rhombohedral Cs$_3$BS$_3$ (R$\bar{3}$c), start: r²SCAN, carriers: holes by G0W0 from r2SCAN, with spin-orbit coupling where it matters, averaged at 300 K → average hole effective mass (G0W0) 4.45 mₑ
orthorhombic BeAlZr$_2$Te$_2$ (001) (Amm2) by r2SCAN+rVV10 → surface energy γ 0.2 J/m²
rhombohedral Lu$_2$Be$_{17}$ (R$\bar{3}$m) by r2SCAN meta-GGA → E$_{form}$ -0.2 eV/atom
orthorhombic InCl (112) (Cmcm) by r2SCAN+rVV10 → surface energy γ 0.2 J/m²
AgMg2AlTe4 (I-42m), neutral Te vacancy by r2SCAN+rVV10 → net moment change per monovacancy (ΔM$_{vac}$) 0.00 Bohr magnetons
trigonal Cs$_4$Ca$_4$La$_{10}$Te$_{15}$ (P$\bar{3}$m1) by r2SCAN+rVV10 → average volume per atom 39 A^3/atom
TiAg2Al2 (Cmmm) by r2SCAN meta-GGA → average volume per atom 16 A^3/atom
Hf3Pb2N2 (P63/mmc) by r2SCAN meta-GGA → E$_{form}$ -1.0 eV/atom
orthorhombic ordered Hf$_{0.5}$Zr$_{0.5}$O$_2$ (Pban), ion: O, by: vacancy, directions: 3 by HSE06 (on a learned potential's structures, which DFT didn't relax again where its forces were small, with any size correction from that potential's own relaxations, and in HSE06's lattice) (remark: here with no correction for the supercell's size) → O vacancy migration barrier for 3D diffusion (HSE06) 0.65 eV
Zn2PI (Pna21) by r2SCAN+rVV10 → average volume per atom 25 A^3/atom
Ag16PbMg7Ge8Se32 (P1), (010) surface by r2SCAN meta-GGA (remark: may be polar) → surface energy γ 0.4 J/m²
orthorhombic Mg$_{16}$O$_{15}$ (001) (Pmmm) by r2SCAN meta-GGA → E$_{ads}$(O) from r2SCAN -2.58 eV